| formula | space group | system | functional | remark | result |
|---|---|---|---|---|---|
| rutile (titania) | - | Os_Ti defect, total spin moment of 3 μB in the +1 charge state and 2 μB in the 0 charge state | hybrid DFT (HSE06) | the carrier changes its orbital on the way; depends on the cell's size; such barriers missed their lab check, and real ones can be far lower | Marcus-theory energy barrier to electron capture, initial charge +1 0.01 eV |
| 2H-MoS2 | P63/mmc | N on S's site, net spin 1 μB at charge 0 and 0 μB at charge -1 | DD-r²SCAN | such barriers missed their lab check, and real ones can be far lower | Marcus barrier for hole capture in charge state -1 0.66 eV |
| diamond cubic silicon | - | Au_Si–N_Si, total spin moment of 1 μB in the +1 charge state and 2 μB in the 0 charge state | DD-r²SCAN | the spin is unsure; the carrier changes its orbital on the way; such barriers missed their lab check, and real ones can be far lower | Marcus-theory energy barrier to electron capture, initial charge +1 1.86 eV; Marcus barrier for hole capture in charge state 0 0.01 eV |
| wurtzite gallium(III) nitride | - | P_N–Vac_N, total spin moment of 0 μB in the +3 charge state and 1 μB in the +2 charge state | hybrid DFT (HSE06) | one charge is never the lowest (negative U); such barriers missed their lab check, and real ones can be far lower | Marcus-theory energy barrier to electron capture, initial charge +3 0.98 eV; ΔE_b for hole capture, q = +2 (classical, from potential energy curves along the configuration coordinate) 0.04 eV; Marcus barrier for hole capture in charge state +2 0.04 eV |
| 4H-SiC | P63mc | Ge on Si's site next to a vacancy of C, on the hexagonal site of Si and the quasi-cubic site of C, net spin 1 μB at charge +1 and 0 μB at charge 0 | hybrid DFT (HSE06) | such barriers missed their lab check, and real ones can be far lower | Marcus-theory energy barrier to electron capture, initial charge +1 0.22 eV; ΔE_b for hole capture, q = 0 (classical, from potential energy curves along the configuration coordinate) 0.55 eV; Marcus barrier for hole capture in charge state 0 0.43 eV |
| beta-Ga2O3 | C2/m | Re on Ga's site, on the Ga site with 6 O neighbours at a mean 2.00 Å, net spin 1 μB at charge +3 and 2 μB at charge +2 | HISS | the carrier changes its orbital on the way; such barriers missed their lab check, and real ones can be far lower | Marcus-theory energy barrier to electron capture, initial charge +3 1.83 eV |
| wurtzite aluminum nitride | P63mc, no. 186 | K_Al defect, total spin moment of 1 μB in the -1 charge state and 0 μB in the -2 charge state | DFT (r2SCAN) | other motions may carry the capture; the carrier moves to other atoms on the way, and a lower barrier may exist; such barriers missed their lab check, and real ones can be far lower | Marcus barrier for hole capture in charge state -2 0.42 eV |
| monoclinic ZrO2 | P21/c | Se on O's site, on the O site with 4 Zr neighbours at a mean 2.21 Å, net spin 0 μB at charge +6 and 1 μB at charge +5, in a metastable form at charge +6 | HISS | it has rearranged away from the named sites; one charge is never the lowest (negative U); an unsure charge correction; other motions may carry the capture; the carrier changes its orbital on the way; one vibration describes it poorly; such barriers missed their lab check, and real ones can be far lower | Marcus-theory energy barrier to electron capture, initial charge +6 0.31 eV |
| beta-silicon nitride | - | C_Si–Ti_Si, total magnetic moment 0 μB for q = 0 and 1 μB for q = -1, metastable configuration at q = 0 | DD-r²SCAN | such barriers missed their lab check, and real ones can be far lower | Marcus barrier for hole capture in charge state -1 2.44 eV |
| m-hafnium dioxide | - | F_O–Ti_Hf, 3-fold Hf-coordinated O site, mean distance 2.08 Å, total magnetic moment 1 μB for q = 0 and 2 μB for q = -1 | DD-r²SCAN | such barriers missed their lab check, and real ones can be far lower | Marcus-theory energy barrier to electron capture, initial charge 0 0.02 eV |
| IGZO | P2/m, no. 10 | Vac_In–H_i, ordered cation arrangement, at the In site with 6 O nearest neighbours, mean distance 2.19 Å, net magnetization 1 μB in charge state -1 and 0 μB in charge state -2 | DFT (r2SCAN) | from an extrapolated curve; such barriers missed their lab check, and real ones can be far lower | Marcus-theory energy barrier to electron capture, initial charge -1 0.36 eV; ΔE_b for hole capture, q = -2 (classical, from potential energy curves along the configuration coordinate) 0.00 eV; Marcus barrier for hole capture in charge state -2 0.00 eV |
| diamond-cubic germanium | Fd-3m, no. 227 | S_Ge–Vac_Ge, total spin moment of 1 μB in the -1 charge state and 0 μB in the -2 charge state | hybrid DFT (HSE06) | less sure for a partly filled level; depends on the cell's size; such barriers missed their lab check, and real ones can be far lower | Marcus-theory energy barrier to electron capture, initial charge -1 0.35 eV; Marcus barrier for hole capture in charge state -2 0.69 eV |
| sinoite (disilicon dinitride oxide) | - | Ni_Si defect, total spin moment of 3 μB in the -1 charge state and 2 μB in the -2 charge state | DFT (r2SCAN) | such barriers missed their lab check, and real ones can be far lower | Marcus-theory energy barrier to electron capture, initial charge -1 1.00 eV; Marcus barrier for hole capture in charge state -2 1.61 eV |
| corundum (aluminium oxide) | - | W_Al defect, total spin moment of 1 μB in the +2 charge state and 2 μB in the +1 charge state | DFT (r2SCAN) | a lower state was found; such barriers missed their lab check, and real ones can be far lower | Marcus barrier for hole capture in charge state +1 0.39 eV |
| zincblende gallium(III) arsenide | - | Si_As–Vac_As, total spin moment of 1 μB in the +1 charge state and 0 μB in the 0 charge state | HISS | one charge is never the lowest (negative U); other motions may carry the capture; one vibration describes it poorly; from an extrapolated curve; such barriers missed their lab check, and real ones can be far lower | Marcus-theory energy barrier to electron capture, initial charge +1 0.10 eV |
| low quartz (silicon dioxide) | - | F_O–H_i, total spin moment of 1 μB in the +1 charge state and 0 μB in the 0 charge state | DD-r²SCAN | one charge is never the lowest (negative U); one vibration describes it poorly; such barriers missed their lab check, and real ones can be far lower | Marcus-theory energy barrier to electron capture, initial charge +1 1.29 eV; Marcus barrier for hole capture in charge state 0 0.02 eV |